Crystal  Space group  System  Theory  Mean distance from Si to 4 Ge neighbours (for the defect's Si, 64-site cell, one k-point) [Å]
diamond-cubic Ge  Fd-3m  substitutional Si atom (SiGe), experimental lattice constant, charge state 0, T_d symmetry  RPBE  2.403